Within LDA on r2SCAN+rVV10 geometries, a shorted metal-ferroelectric-metal structure of Pca2_1 HfO2(001) with W(110) as top and bottom electrodes (8 cation planes thick, bcc W strained to fit the film, abrupt single-domain model, polarization counted from cubic fluorite, with 1/2 O added for each outermost cation at its top interface) (remark: not checked against measurements) is found to have a difference between the polarities in the two interfaces' mean electron barrier (polarized up minus down) of -0.15 eV and an energy difference between the polarities (polarized up minus down) of -0.09 J/m².

Within TASK on r2SCAN+rVV10 geometries, a polar o-phase (Pca21) Hf0.5Zr0.5O2 (001) layer between two grounded Si-terminated CoSi2 (001) contacts (8 cation planes thick, ordered alloy, fluorite-type CoSi2 strained to fit the film, abrupt single-domain model, polarization counted from cubic fluorite, with 1/2 H added for each outermost cation at its top interface) (remark: not checked against measurements; the electrode is strained by up to 5.1%) is found to have a difference between the polarities in the two interfaces' mean electron barrier (polarized up minus down) of -0.31 eV.

a shorted metal-ferroelectric-metal structure of Pca2_1 ZrO2(111) with Ru(0001) as top and bottom electrodes (6 cation planes thick, hcp Ru strained to fit the film, abrupt single-domain model, polarization counted from cubic fluorite, with 1/2 O added for each outermost cation at its top interface) was studied in r2SCAN+rVV10 (remark: not checked against measurements), where its difference between the polarities in the two interfaces' mean electron barrier (polarized up minus down) equals -0.05 eV, its energy difference between the polarities (polarized up minus down) equals -0.56 J/m² and its voltage on the top electrode that makes both polarities equally stable (to first order) equals 0.81 V.

Within TASK on r2SCAN+rVV10 geometries, a short-circuited RuO2(100)/Hf0.5Zr0.5O2(001)/RuO2(100) capacitor with a polar Pca2_1 film and O-terminated electrodes (8 cation planes thick, ordered alloy, rutile RuO2 strained to fit the film, abrupt single-domain model, polarization counted from cubic fluorite, with 1/2 N added for each outermost cation at its top interface) (remark: not checked against measurements; sensitive to spin) is found to have a difference between the polarities in the two interfaces' mean electron barrier (polarized up minus down) of 0.88 eV.

a wurtzite Al0.67Sc0.33N(0001) thin-film capacitor with its top and bottom Pt(111) electrodes shorted together (8 cation planes thick, ordered alloy with zigzag chains of the rarer cation, fcc Pt strained to fit the film, abrupt single-domain model, with W in place of the metal of the electrode's first plane at its top interface) was studied in PBEsol on r2SCAN+rVV10 geometries (remark: not checked against measurements; an electrode reconstructed), where its difference between the polarities in the two interfaces' mean electron barrier (polarized up minus down) equals 0.15 eV and its energy difference between the polarities (polarized up minus down) equals 2.20 J/m².

a tetragonal P4mm PbZr0.5Ti0.5O3(001) ferroelectric capacitor with Pd(001) electrodes under short-circuit boundary conditions (16 cation planes thick, ending in (Zr,Ti)O2 below and PbO above, ordered alloy, fcc Pd strained to fit the film, single domain) was studied in PBEsol on r2SCAN+rVV10 geometries (remark: not checked against measurements; sensitive to the k-mesh; sensitive to spin; an interface reacted), where its difference between the polarities in the two interfaces' mean electron barrier (polarized up minus down) equals 0.70 eV.

Within RPBE on r2SCAN+rVV10 geometries, a shorted metal-ferroelectric-metal structure of Pca2_1 Hf0.5Zr0.5O2(001) with Mo(110) as top and bottom electrodes (8 cation planes thick, ordered alloy, bcc Mo strained to fit the film, single domain, polarization counted from cubic fluorite, with Sn in place of all the outermost cations at its top interface) (remark: not checked against measurements; an interface reacted) is found to have a difference between the polarities in the two interfaces' mean electron barrier (polarized up minus down) of -0.25 eV and an energy difference between the polarities (polarized up minus down) of -0.82 J/m².

a wurtzite AlN(0001) thin-film capacitor with its top and bottom Pt(111) electrodes shorted together (8 cation planes thick, fcc Pt strained to fit the film, abrupt single-domain model, with 2/3 N added for each outermost cation at its top interface) was studied in r2SCAN+rVV10 (remark: not checked against measurements; an electrode reconstructed), where its difference between the polarities in the two interfaces' mean electron barrier (polarized up minus down) equals -0.24 eV, its energy difference between the polarities (polarized up minus down) equals -1.33 J/m² and its voltage on the top electrode that makes both polarities equally stable (to first order) equals 0.50 V.